First-principles data

When the band of the skeletal bend at Ge bonded to three Ge and N (mixed with the motion of the slab's own bonds; torsion of CH3 bonded to N; one mode per cell) at the reacting site after the step SiMe3(NMe2) → SiMe3* + NMe2* on bare Ge(100), with buckled dimers (p(2×2)) (1.3 nm² cell) is calculated with PBEsol (remark: not checked against measurements; the product may have lower forms; rough, from few k-points), the per-cell infrared absorption intensity summed over x and y in the surface plane is 47 km/mol.